DFT results

According to r²SCAN, a NbSn$_2$ contact to 4H-SiC(0001) has an interface energy per unit area of 1.60 J/m².